Task: estimate the DFT-r2SCAN result for LiCa2Ga in Fm-3m.
Answer: phonon-limited resistivity at 300 K along the most conductive direction (r2SCAN) 75.43 micro-ohm cm, resistivity ratio of the least conductive to the most conductive direction at the r2SCAN level 1, r2SCAN electron-phonon resistivity at 77 K in the Ziman approximation 14.12 micro-ohm cm, temperature coefficient of the phonon-limited resistivity at 300 K in r2SCAN 0.35 % per K, r2SCAN Drude scattering time τ at 300 K 11.1 fs and r2SCAN plasma frequency 2.42 eV

Task: estimate the r2SCAN+rVV10 result for Cs3AuI2 in I4/mmm.
Answer: D$_{calc}$ 4.41 g/cm³, E$_{hull}$ (compound itself excluded from the hull) 76 meV/atom and E$_{coh}$ 2.74 eV/atom

Task: estimate the r2SCAN+rVV10 with independent particles and HSE06's gap, where absorption reaches 1 per μm result for Cs$_{4}$ZrTe$_{3}$Se in #11 (remark: by direct transitions alone, 0.09 eV above the indirect gap).
Answer: photon energy at α = 1 × 10⁴ cm⁻¹ 3.11 eV

Q: What does DFT-r2SCAN give for ScBe$_{2}$H in #187?
A: The volume is 10.4 Å^3/atom.

Task: estimate the r2SCAN+rVV10 result for Ba$_{2}$NiRhF in #160.
Answer: D$_{calc}$ 5.98 g/cm³, E$_{coh}$ 4.48 eV/atom and electronic density of states at the Fermi level N(E$_{F}$) 0.664 per eV per atom

Task: estimate the perturbation theory for the dielectric response (r2SCAN) result for Ba$_{2}$HfSe$_{4}$ in #139.
Answer: high-frequency relative permittivity used in polaron modelling 7.17

Q: What does PBE0 give for LiAlH$_{4}$ in #14?
A: The theoretical E$_{g}$ is 5.43 eV.

Task: estimate the PBEsol, quasi-harmonic to first order result for MoAlSi in P3212.
Answer: mean linear thermal expansivity at 300 K calculated with the PBEsol functional 7.3 ppm/K, DFT-PBEsol average linear TEC in the range 300–1000 K 8.2 ppm/K, PBEsol Grüneisen parameter γ at 300 K 1.57 and thermal pressure coefficient αK_T at 300 K (PBEsol) 4.03 MPa/K
In the lab, MoAlSi (TaSi2 type, P6222) shows a linear thermal expansion coefficient of 10.8 10⁻⁶/K (along c, mean up to 800 C, X-ray lattice parameters).

Q: What does DFT-r2SCAN give for rhombohedral Ba$_{2}$BiSbO$_{6}$?
A: The hole effective mass in the heaviest direction is 0.82 m_e, the separation ΔE between the top valence band and the next lower band at the hole band edge is 1.17 eV, the minimum energy separation to the next conduction band for states near the CBM is 2.29 eV and the minimum VB1–VB2 splitting over states near the VBM is 1.08 eV.

Task: estimate the r2SCANh result for HgSnP₂Se₆ in No. 2.
Answer: total magnetic moment per atom 0.00 Bohr magnetons per atom

Q: What does DFT-r2SCAN give for RbB$_{3}$O$_{5}$ in #5?
A: The heat of formation is -2.55 eV/atom.

Task: estimate the DFT-PBE result for BaBiSe in #129.
Answer: total magnetic moment per atom 0.00 Bohr magnetons per atom